Calculations on CNH adsorbed on Ru(0001) with RPBE//rev-vdW-DF2 (remark: the same calculation in rev-vdW-DF2 missed its lab check) yield an energy of formation from CH4(g), NH3(g) and H2(g) of 1.98 eV.